| Formula | Case | Method | Remark | Result |
|---|---|---|---|---|
| a-SiO<sub>2</sub> (4.1 OH/nm²) | band of the Si-O stretch of OH bonded to Si (mixed with the motion of the slab's own bonds; the higher in wavenumber of 2 such; 2 modes per cell) at the reacting site after the step O-H* + SiMe3(NMe2) → O-SiMe2(NMe2)* + CH4, supercell cross-section 1.5 nm² | r2SCAN+rVV10 | such values missed their lab check in r2SCAN+rVV10; one small patch, and a learned potential made the glass; noisy force constants; the product may have lower forms | intensity-weighted band centre (harmonic) 988 cm⁻¹; harmonic wavenumber ν̃ of the deuterated analogue (D instead of H) 983 cm⁻¹ |
| adsorbate-free Si(001)-(2x1) | band of the bend of SiH bonded to two Cl and Ge (the lower in wavenumber of 2 such; one mode per cell) at the reacting site after the step SiH2Cl2(g) → SiHCl2* + H* (at neighbouring atoms of two dimers in one row (bare Ge and bare Ge)), supercell cross-section 2.4 nm² | rev-vdW-DF2 | the product may have lower forms | harmonic vibrational frequency 697 cm⁻¹ |